nickel chromium sulfide (Ni2CrS4) (space group Cm); r²SCAN; formation energy per atom: -0.63 eV/atom
half-Heusler ScRhTe; r²SCAN+rVV10; formation energy per atom: -1.19 eV/atom